Within r²SCAN ΔSCF on r²SCAN+rVV10 geometries, an Al atom (bonded to 3 C, and to O of the surface) of intact adsorbed AlMe3 on (0001)-oriented α-Al2O3 with its surface hydroxylated to 15.3 bridging OH per nm² (at a coverage of 0.73/nm²) (remark: not checked against measurements) is found to have a ΔBE(Al 2p3/2) vs. Al bonded to 3 C in AlMe3(g) of -2.46 eV, an initial-state part of the Al 2p3/2 shift (relative to Al bonded to 3 C in gaseous AlMe3) of -1.33 eV and a final-state (screening) part of the Al 2p3/2 shift (relative to Al bonded to 3 C in gaseous AlMe3) of -1.13 eV.